Computed values

## gas-phase reaction Hf(CH<sub>3</sub>O)(NH<sub>2</sub>)<sub>3</sub> + NH<sub>3</sub> → Hf(NH<sub>2</sub>)<sub>4</sub> + CH<sub>3</sub>OH
ωB97X-D3(BJ) results
length of the new hafnium–nitrogen bond in the first reaction product: 2.05 Å
Mayer bond order of the new Hf-N bond in the first product: 1.09
Hirshfeld charge of Hf in the first product: 0.78 e
length of the newly formed H–O bond in the second product: 0.96 Å
BO_Mayer(H–O) of the new bond in product 2: 0.98